First-principles data

formula, symmetry, system, theory, surface energy [J/m2]
Li7BiS2, I41md, (101) surface, r2SCAN+rVV10, 0.55